With r2SCAN+rVV10, we obtain for NbPt2Se3 (space group P21/m, #11) an exfoliation energy of 23.8 meV/Å², an exfoliation energy of 74 meV/atom, an exfoliation energy from a better stacking of 24.9 meV/Å², a layer states at Fermi level of 0.43 per eV per atom and a layer work function of 5.17 eV.

Calculations on C8H7KO2S (space group P21/c, #14) with r2SCAN+rVV10 yield an exfoliation energy of 12.3 meV/Å², an exfoliation energy of 9 meV/atom, a layer ionisation energy of 4.64 eV and a layer electron affinity of 1.20 eV.

Calculations on Ca3Bi2Te6 (space group R-3m, #166) with r2SCAN+rVV10 yield an exfoliation energy of 18.2 meV/Å², an exfoliation energy of 28 meV/atom and a layer ionisation energy of 5.79 eV.

Calculations on ZnBrCl (space group Cmc21, #36) with r2SCAN+rVV10 yield an exfoliation energy of 11.8 meV/Å², an exfoliation energy of 45 meV/atom, a layer ionisation energy of 7.66 eV, a layer electron affinity of 3.04 eV and a layer thickness between outermost nuclei of 4.80 Å.

With r2SCAN+rVV10, we obtain for NbSe5 (space group Cmcm, #63) an exfoliation energy of 17.3 meV/Å², an exfoliation energy of 63 meV/atom, a layer states at Fermi level of 0.24 per eV per atom, a layer work function of 4.45 eV and a layer thickness between outermost nuclei of 4.77 Å.

With r2SCAN+rVV10, we obtain for YAuTe2 (space group R3m, #160) an exfoliation energy of 17.8 meV/Å², an exfoliation energy of 79 meV/atom, a layer step in vacuum level of 0.12 eV and a layer thickness between outermost nuclei of 3.89 Å.

With r2SCAN+rVV10, we obtain for MgPtSe2 (space group Immm, #71) an exfoliation energy of 20.9 meV/Å², an exfoliation energy of 83 meV/atom, a layer work function of 5.38 eV, a layer thickness between outermost nuclei of 3.35 Å and a layer spacing in the crystal of 5.72 Å.

Calculations on C9H6EuN3O7 (space group P-1) with r2SCAN+rVV10 yield an exfoliation energy of 41.4 meV/Å², an exfoliation energy of 43 meV/atom, a layer ionisation energy of 5.47 eV and a layer electron affinity of 5.25 eV.

Calculations on CsNaO (space group P4/nmm, #129) with r2SCAN+rVV10 (remark: The free layer's ionisation energy lies outside the usual range, so it may be wrong) yield an exfoliation energy of 17.6 meV/Å², an exfoliation energy of 45 meV/atom, a layer ionisation energy of 1.57 eV and a layer electron affinity of 0.77 eV.

Calculations on copper ditelluride (space group P-3m1, #164) with r2SCAN+rVV10 yield an exfoliation energy of 56.6 meV/Å², an exfoliation energy of 259 meV/atom, an exfoliation energy without relaxing the layer of 75.1 meV/Å², a layer states at Fermi level of 1.25 per eV per atom and a layer work function of 5.14 eV.

With r2SCAN+rVV10, we obtain for EuBr2F (space group P63/mmc, #194) an exfoliation energy of 13.7 meV/Å², an exfoliation energy of 49 meV/atom, a layer states at Fermi level of 0.85 per eV per atom, a layer work function of 7.90 eV and a layer net moment of 6 μB per formula unit.

With r2SCAN+rVV10, we obtain for CrTeCl (space group P3m1, #156) an exfoliation energy of 16.2 meV/Å², an exfoliation energy of 64 meV/atom and a layer step in vacuum level of 0.07 eV.

With r2SCAN+rVV10, we obtain for CrTc2O8 (space group C2/m, #12) an exfoliation energy of 25.1 meV/Å², an exfoliation energy of 60 meV/atom, a layer states at Fermi level of 0.17 per eV per atom, a layer work function of 5.70 eV and a layer thickness between outermost nuclei of 6.50 Å.

With r2SCAN+rVV10, we obtain for titanium triselenide (space group P21/m, #11) an exfoliation energy of 22.0 meV/Å², an exfoliation energy of 52 meV/atom, a layer ionisation energy of 5.08 eV, a layer electron affinity of 4.83 eV and a layer thickness between outermost nuclei of 5.96 Å.

Calculations on Ba6IrN (space group C2/m, #12) with r2SCAN+rVV10 yield an exfoliation energy of 36.3 meV/Å², an exfoliation energy of 233 meV/atom, a layer states at Fermi level of 0.75 per eV per atom, a layer work function of 2.51 eV and a layer net moment of 0.97 μB per formula unit.

Calculations on Ba6NiPt2 (space group C2/m, #12) with r2SCAN+rVV10 yield an exfoliation energy of 32.7 meV/Å², an exfoliation energy of 193 meV/atom, a layer states at Fermi level of 1.10 per eV per atom, a layer work function of 2.43 eV and a layer thickness between outermost nuclei of 3.29 Å.

With r2SCAN+rVV10, we obtain for Pb4Bi2Po2S5 (space group R-3m) an exfoliation energy of 21.7 meV/Å², an exfoliation energy of 26 meV/atom and a layer ionisation energy of 4.90 eV.

Calculations on triarsenic acid (space group P-1, #2) with r2SCAN+rVV10 yield an exfoliation energy of 35.0 meV/Å², an exfoliation energy of 64 meV/atom, an exfoliation energy without relaxing the layer of 56.4 meV/Å², a layer ionisation energy of 8.03 eV and a layer electron affinity of 3.52 eV.

With r2SCAN+rVV10, we obtain for dichlorodioxomolybdenum(VI) (space group Pmm2, #25) an exfoliation energy of 5.6 meV/Å², an exfoliation energy of 17 meV/atom, an exfoliation energy from a better stacking of 11.4 meV/Å² and a layer ionisation energy of 8.29 eV.

Calculations on Pb6LaO7Br (space group Cmcm, #63) with r2SCAN+rVV10 yield an exfoliation energy of 22.0 meV/Å², an exfoliation energy of 57 meV/atom and a layer ionisation energy of 4.58 eV.

With r2SCAN+rVV10, we obtain for ZnScTe (space group R-3m) an exfoliation energy of 16.4 meV/Å², an exfoliation energy of 44 meV/atom, an exfoliation energy from a better stacking of 17.7 meV/Å², a layer states at Fermi level of 0.26 per eV per atom and a layer band overlap of 0.58 eV.

Calculations on C12H12Br2CdN2O2 (space group P-1, #2) with r2SCAN+rVV10 yield an exfoliation energy of 20.5 meV/Å², an exfoliation energy of 26 meV/atom, a layer ionisation energy of 5.22 eV and a layer electron affinity of 2.39 eV.

Calculations on USe2Cl2 (space group C2/m, #12) with r2SCAN+rVV10 yield an exfoliation energy of 14.4 meV/Å², an exfoliation energy of 64 meV/atom and a layer ionisation energy of 5.87 eV.

With r2SCAN+rVV10, we obtain for NbS2 (space group P63mc) an exfoliation energy of 22.9 meV/Å², an exfoliation energy of 74 meV/atom, a layer states at Fermi level of 0.51 per eV per atom, a layer work function of 6.02 eV and a layer net moment of 0.87 μB per formula unit.